Simulation summary

| Formula | Space group | Method | Energy of formation [eV/atom] |
|---|---|---|---|
| tetragonal La2YPt4Ge3 | P-4m2 | DFT-r2SCAN | -1.1 |